Calculated properties

bismuth scandium indium nitride Bi2ScIn3N6 in C2, No. 5 by rSCAN -> hole effective mass (harmonic mean over directions) 0.316 m0
gold aluminum telluride AuAlTe2 in P3m1, No. 156 by r²SCAN+D3(BJ) -> electronic density of states near the Fermi level (within about 0.2 eV) 0.224 states/eV per atom, average electron speed at the Fermi level 3.131 10⁵ m/s
SiGe in Pm by PBE -> shortest interatomic distance involving Si 2.384 angstrom
Co-Ru compound CoRu2 in P-3m1, No. 164 by PBEsol -> volume 12 A^3/atom
potassium lithium tantalum sulfide KLiTa2S6 in Cmmm, No. 65 by r2SCAN -> volumetric mass density 4.698 g/cc, ⟨dNN⟩ 2.528 angstrom, lattice constant a 9.274 angstrom, length of lattice vector b 9.384 angstrom, c 4.876 angstrom, average K-site bond length (4 nearest neighbors) 2.995 angstrom
lutetium cobalt carbide Lu2CoC4 in Ibam, No. 72 by PBE -> volume 12 A^3/atom
barium silver selenide BaAg2Se2 in I4/mmm, No. 139, (001) plane strained biaxially by -1% by PBE (remark: without LO-TO splitting) -> maximum zone-center phonon frequency (no LO-TO splitting) 156 cm-1
SiGe5N8 in Pm, +1.6% biaxial strain in the (001) plane by B3LYP -> computed smallest direct gap 4.286 eV